Simulation summary

Q: What does HSE give for a substitutional Ni impurity at the Sn site in rutile tin dioxide [P4₂/mnm] (charge -1, spin 3/2, about D2h symmetry, nucleus: Sn with 6 O at 2.06 to 2.07 Å, 5.74 Å from the atom with the most spin, mean of 8 alike) (remark: the ground state is unsure; the isotropic part lacks core polarization)?
A: The isotropic ¹¹⁹Sn hyperfine coupling a is 1.86 MHz and the axial ¹¹⁹Sn hyperfine coupling b (A∥ = a + 2b) is -0.15 MHz.